| Formula | Space group | System | Theory | Remark | Result | experiment |
|---|---|---|---|---|---|---|
| AlVAs2I2 | Amm2 | +3% uniaxial strain along [100] | PBE+D3(BJ) | - | mean density of states in a window of roughly ±0.4 eV centred on E_F 0.506 states/eV per atom; maximum local spin moment 2.342 μ_B; total energy per atom referenced to zero strain 2.793 meV per atom; applied uniaxial stress (σ > 0 for tension) 1.138 GPa | - |
| Na3CuI4 | R-3m | at 0.5 GPa | PBE | - | cell volume per atom 30.7 Å^3/atom | - |
| Al4P3As | Amm2 | -1.2% uniaxial strain along [010] | PBEsol | - | ε_s 10.7 | - |
| Cs4MnGe2O7 | P-1 | - | PBE+U | - | formation enthalpy -2.02 eV/atom | - |
| TaWSSe3 | P3m1 | -0.75% biaxial strain in the (0001) plane | PBE+D3(BJ) | - | lattice parameter a 3.299 Å; unit-cell edge length c 12.54 Å; theoretical density 8.902 g/cc; mean nearest-neighbour distance 2.517 Å; d_min(Se–first shell) 2.539 Å; d_max from Se to its first coordination shell 2.583 Å | - |
| CsKO | F-43m | -0.8% biaxial strain in the (111) plane | LDA | - | ε_s 11.3 | - |
| Cr2PAs | Pmn2_1 | +3% uniaxial strain along [010], other dimensions held | LDA | - | net magnetic moment μ 0.45 Bohr magnetons per atom | - |
| Cd8Se3Te5 | Pm | - | r2SCAN | - | theoretical minimum direct band gap 0.738 eV | - |
| Nb3Hf2C2N3 | Imm2 | - | PBE | - | formation enthalpy -1.10 eV/atom | - |
| WMoTe4 | P-6m2 | - | optB88-vdW | - | elastic modulus C33 41.47 GPa; elastic modulus C44 13.29 GPa; Poisson's ratio (Voigt–Reuss–Hill average) 0.226 | - |
| GeSiO4 | Fmmm | at 8 GPa | HSE06@PBE | - | theoretical bandgap 6.54 eV | - |
| GeTe | - | sheet, -1% biaxial strain in its plane | PET-MAD-S 1.6 (machine-learned potential) | - | lowest ω_opt(Γ) (< 0 if imaginary) 59.87 cm-1 | - |
| GaBNAs | P-6m2 | - | PET-MAD-S 1.6+D3(BJ) (machine-learned potential) | - | formation enthalpy 0.02 eV/atom | - |
| InGaSSe | P3m1 | +2.4% biaxial strain in the (0001) plane | PBE0@PBE | - | theoretical minimum direct band gap 1.340 eV | - |
| FePd3Cu3Al | P-4m2 | +2.4% biaxial strain in the (001) plane, other dimensions held | PET-OMat-S (machine-learned potential) | - | total energy per atom referenced to zero strain 14.82 meV per atom; ⟨σ_∥⟩ (tension positive) 6.900 GPa | - |
| Pb2SSe | R-3m | at 4.5 GPa | PET-OMat-S (machine-learned potential) | - | lowest ω_opt(Γ) (< 0 if imaginary) 58.64 cm-1 | - |
| Sc2Ga2P2SbAs | Pmm2 | - | SevenNet-0 (machine-learned potential) | doubtful: it relaxed to a cell whose proportions differ from the given one's by over 8%; without LO-TO splitting | ω_max(Γ) 339 cm-1 | - |
| HfZrTi2S8 | P3m1 | +3% biaxial strain in the (0001) plane | optB88-vdW | - | cell volume per atom 21.9 Å^3/atom | - |
| Pb2TiHfO6 | Amm2 | at 6 GPa | HSE03 | - | theoretical minimum direct band gap 3.147 eV | - |
| lead dichloride (PbCl2) | P6_3mc | - | PBE0 | - | theoretical minimum direct band gap 5.381 eV | PbCl2 (orthorhombic, Pnma): band gap 4.86 eV (5 K, from n=1 and n=2 excitons, assumed hydrogenic, exciton series) |
| ScGa3O6 | Cm | - | PBEsol | - | electron effective mass m* 0.28 m_0 | - |
| TiTaAl6 | Cmmm | - | EAM (force field) | - | cell volume per atom 16.8 Å^3/atom | - |
| PtSSe | P3m1 | P3m1 order with 38% unlike pairs | MACE-MPA-0+D3(BJ) (machine-learned potential) | - | cell volume per atom 20.4 Å^3/atom | - |
| ScGaN2 | R-3m | - | LDA | without LO-TO splitting | ω_max(Γ) 657 cm-1 | - |